Compound	Space group	System	Functional	Result
barium nitride Ba2N	R-3m	+2.4% biaxial strain in the (0001) plane	MACE-MPA-0 (machine-learned potential)	energy relative to the unstrained cell 8.116 meV/atom; mean in-plane stress, positive in tension 1.464 GPa
intermetallic AgCuAl	F-43m	-	r2SCAN	elastic Debye temperature 155.9 K